adsorbed NbCl5 on alpha-cristobalite SiO2(101), 4.9 single SiOH/nm², molecular adsorption, coverage 0.61 nm⁻² by r2SCAN+rVV10 in VASP (remark: this method missed its lab check) → adsorption energy (negative if bound) -1.09 eV